LAK on r2SCAN geometries gives the nearest metal to an H on metal at interstitial H (charge -1) in amorphous InGaZnO_x (In/Ga/Zn molar ratio 1/3/6) (remark: such values missed their lab check; a learned potential made the glass; some sites include a lasting rearrangement of the glass; most sites probably have a lower form) a size of the quadrupole coupling C_Q of ⁷¹Ga (mean over 8 sites where that is Ga) of 19.1 MHz, a size of the quadrupole coupling C_Q of ⁷¹Ga (lowest of 8 sites where that is Ga) of 12.9 MHz, a size of the quadrupole coupling C_Q of ⁷¹Ga (highest of 8 sites where that is Ga) of 23.5 MHz and a scatter (1σ) of the size of the quadrupole coupling C_Q of ⁷¹Ga (over 8 sites where that is Ga) of 4.3 MHz.

HSE06 on r2SCAN geometries gives a metal with a share of the trapped electrons at an O vacancy holding one H (charge -1; with two electrons trapped on metals) in amorphous InGaZnO_x (In/Ga/Zn molar ratio 2/1/3) (remark: such values missed their lab check; a learned potential made the glass; most sites may ionize in a larger cell; some sites include a lasting rearrangement of the glass; most sites are probably less stable than at charge +1) a size of the quadrupole coupling C_Q of ⁷¹Ga (mean over 6 sites where that is Ga) of 19.4 MHz, a size of the quadrupole coupling C_Q of ⁷¹Ga (lowest of 6 sites where that is Ga) of 15.2 MHz, a size of the quadrupole coupling C_Q of ⁷¹Ga (highest of 6 sites where that is Ga) of 26.4 MHz and a scatter (1σ) of the size of the quadrupole coupling C_Q of ⁷¹Ga (over 6 sites where that is Ga) of 4.3 MHz.

LAK on r2SCAN geometries gives the metal atom (of those within 4 Å) whose 1s level changes most at interstitial H (charge +1) in amorphous indium gallium oxide with an atomic In:Ga ratio of 2:1 (remark: such values missed their lab check; a learned potential made the glass; some sites include a lasting rearrangement of the glass) a size of the quadrupole coupling C_Q of ⁷¹Ga (mean over the 3 sites where it's bonded to 6 O) of 24.6 MHz.

r2SCAN meta-GGA gives a metal with a share of the trapped electrons at an O vacancy holding one H (charge -1; with two electrons trapped on metals) in amorphous gallium zinc oxide with an atomic Ga:Zn ratio of 2:1 (remark: such values missed their lab check; a learned potential made the glass; some sites may ionize in a larger cell; some sites include a lasting rearrangement of the glass) a size of the quadrupole coupling C_Q of ⁷¹Ga (highest of 40 sites where that is Ga) of 41.8 MHz, a scatter (1σ) of the size of the quadrupole coupling C_Q of ⁷¹Ga (over 40 sites where that is Ga) of 6.6 MHz, a size of the quadrupole coupling C_Q of ⁷¹Ga (mean over the 3 sites where it's bonded to 2 O and 1 H) of 32.5 MHz, a size of the quadrupole coupling C_Q of ⁷¹Ga (mean over the 32 sites where it's bonded to 3 O) of 24.2 MHz and a size of the quadrupole coupling C_Q of ⁷¹Ga (mean over the 3 sites where it's bonded to 3 O and 1 H) of 21.6 MHz.

r2SCAN meta-GGA gives a metal with a share of the trapped electrons at an O vacancy (charge 0) in amorphous InGaZnO_x (In/Ga/Zn molar ratio 1/3/2) (remark: such values missed their lab check; a learned potential made the glass; some sites include a lasting rearrangement of the glass) a size of the quadrupole coupling C_Q of ⁷¹Ga (highest of 35 sites where that is Ga) of 30.0 MHz, a scatter (1σ) of the size of the quadrupole coupling C_Q of ⁷¹Ga (over 35 sites where that is Ga) of 6.2 MHz, a size of the quadrupole coupling C_Q of ⁷¹Ga (mean over the 32 sites where it's bonded to 3 O) of 19.0 MHz and a size of the quadrupole coupling C_Q of ⁷¹Ga (mean over the 3 sites where it's bonded to 4 O) of 14.2 MHz.

LAK on r2SCAN geometries predicts that a metal with a share of the trapped electrons at an O vacancy (charge 0) in a-Ga2O3 (remark: such values missed their lab check; a learned potential made the glass; some sites include a lasting rearrangement of the glass) has a size of the quadrupole coupling C_Q of ⁷¹Ga (mean over 62 sites where that is Ga) of 23.1 MHz, a size of the quadrupole coupling C_Q of ⁷¹Ga (lowest of 62 sites where that is Ga) of 5.1 MHz, a size of the quadrupole coupling C_Q of ⁷¹Ga (highest of 62 sites where that is Ga) of 36.4 MHz, a scatter (1σ) of the size of the quadrupole coupling C_Q of ⁷¹Ga (over 62 sites where that is Ga) of 6.6 MHz, a size of the quadrupole coupling C_Q of ⁷¹Ga (mean over the 41 sites where it's bonded to 3 O) of 24.7 MHz and a size of the quadrupole coupling C_Q of ⁷¹Ga (mean over the 19 sites where it's bonded to 4 O) of 21.0 MHz.